Computed values

Within r2SCAN+U, the (10-10) surface of SrCaVF6 (space group P-31c) (ending in VF2 (out of CaVF2) over 2 F, Ca (out of CaVF2) and 2 F) is found to have an outer atoms move out from slab middle (F) of -0.09 Å and an outer atoms move out from slab middle (V) of -0.20 Å.

the (10-12) hexagonal SrAgAs surface (space group P6<sub>3</sub>/mmc) (AgAs-terminated, with 2 Sr beneath) was studied in r²SCAN, where its outer atoms move out from slab middle (Ag) equals -0.07 Å and its outer atoms move out from slab middle (As) equals -0.18 Å.

Within r²SCAN, the (10-10) surface of YZnGe (space group P63/mmc) (ending in 0.5 Y (out of 2 Y) over Zn (out of ZnGe), Ge (out of ZnGe), 1.5 Y (out of 2 Y) and ZnGe) is found to have an outer atoms move out from slab middle (Y) of -0.27 Å.

Within r²SCAN, the (100) orthorhombic Hf<sub>2</sub>Al<sub>3</sub> surface (space group Fdd2) (HfAl-terminated, with Al beneath) is found to have an outer atoms move out from slab middle (Hf) of -0.17 Å and an outer atoms move out from slab middle (Al) of 0.02 Å.

the (111) orthorhombic Ba<sub>4</sub>MnTaO<sub>8</sub> surface (space group Cmmm) (O-terminated, with 2 Ba beneath) was studied in r2SCAN+U, where its outer atoms move out from slab middle (O) equals -0.04 Å.

the (211) cubic PbLa<sub>3</sub>I<sub>3</sub> surface (space group I4<sub>1</sub>32) (terminated by I (out of PbLa<sub>3</sub>I<sub>3</sub>), with half a layer of La<sub>4</sub>I<sub>4</sub>, PbLa<sub>3</sub>I<sub>2</sub> (out of PbLa<sub>3</sub>I<sub>3</sub>) and Pb<sub>2</sub>La<sub>2</sub>I<sub>2</sub> beneath) was studied in r2SCAN+rVV10, where its outer atoms move out from slab middle (I) equals -0.03 Å.

the (10-11) hexagonal Nb<sub>2</sub>NiAl<sub>3</sub> surface (space group P6<sub>3</sub>/mmc) (terminated by half a layer of Ni, with 2 Al beneath) was studied in r²SCAN, where its outer atoms move out from slab middle (Ni) equals -0.39 Å.

the (001) orthorhombic-I HfO<sub>2</sub> surface (O-terminated, with O and Hf beneath) was studied in r²SCAN, where its outer atoms move out from slab middle (O) equals -0.18 Å.

the (110) β-Sn surface (space group I4<sub>1</sub>/amd) (terminated by half a layer of Sn, with Sn beneath) was studied in r²SCAN, where its outer atoms move out from slab middle (Sn) equals 0.20 Å.

the (210) orthorhombic PuSi surface (space group Pnma) (Si-terminated, with Pu beneath) was studied in r²SCAN, where its outer atoms move out from slab middle (Si) equals -0.07 Å.

the (110) tetragonal DyZn<sub>12</sub> surface (space group I4/mmm) (terminated by half a layer of Zn, with 2 Zn and 2 Zn beneath) was studied in r²SCAN, where its outer atoms move out from slab middle (Zn) equals -0.04 Å.

the (110) orthorhombic Ba<sub>5</sub>Ir<sub>2</sub>O<sub>10</sub> surface (space group C222<sub>1</sub>) (terminated by half a layer of Ba<sub>4</sub>O<sub>2</sub>, with O beneath) was studied in r²SCAN, where its outer atoms move out from slab middle (O) equals -0.19 Å.

The (010) surface of Ba4CoNbO8 (space group Cmmm) (ending in O over Ba2O) was studied in r2SCAN+U, where its outer atoms move out from slab middle (O) equals -0.02 Å.

Within r²SCAN, the (0001) hexagonal NdCuSi surface (space group P6<sub>3</sub>/mmc) (terminated by half a layer of Nd, with CuSi beneath) is found to have an outer atoms move out from slab middle (Nd) of -0.37 Å.

the (110) orthorhombic Ca<sub>7</sub>In<sub>3</sub>O<sub>2</sub> surface (space group Cmmm) (terminated by half a layer of Ca, with CaO, Ca and In beneath) was studied in r²SCAN, where its outer atoms move out from slab middle (Ca) equals -0.07 Å.

Within r²SCAN, the (0001) rhombohedral TaNbC<sub>2</sub> surface (space group R-3m) (terminated by half a layer of Nb, with C beneath) is found to have an outer atoms move out from slab middle (Nb) of -0.30 Å.